DFT results

Calculations on alpha-GaN (+3% biaxial (0001) strain at constant perpendicular cell length) with HSE06@PBE yield a calculated band gap Eg of 2.40 eV. Experimentally, unstrained GaN (2H, P63mc) has a band gap of 3.44 eV (direct). Calculations on layered alpha-AlLiO2 (biaxial ε∥ = +2.4%, (0001) plane) with rSCAN yield a calculated band gap Eg of 6.87 eV. Calculations on rhombohedral Sb (space group R-3m) (pressurized to 0.5 GPa) with PBE yield a calculated band gap Eg of 0.00 eV. Experiment gives Sb (amorphous) at ambient pressure a band gap of 0.1 eV. With LDA, we obtain for In4GaAs5 (space group Imm2) a calculated band gap Eg of 0.00 eV. When Ga0.2In0.8As (alloy, F-43m) is measured, the band gap is 0.51 eV (film, 300 K, direct; epitaxial single crystal on (100) GaAs, n = 1e17-1e18 cm-3, electroreflectance).